Task: estimate the HSE06@PBE result for GeSiO4 (space group Cmmm).
Answer: computed smallest direct gap 4.900 eV

Q: What does WC give for theta-TaN?
A: The mean density of states in a window of roughly ±0.4 eV centred on E_F is 0.059 states/eV per atom.